compound, space group, method, result
hexagonal HPrSe2, P63/m, DFT-r2SCAN, volume 22.4 Å³/atom
TiPt2, Immm, DFT-r2SCAN, density 15.90 g/cm³; energy above competing phases 43 meV/atom; cohesive energy 6.27 eV/atom; states at Fermi level 0.56 per eV per atom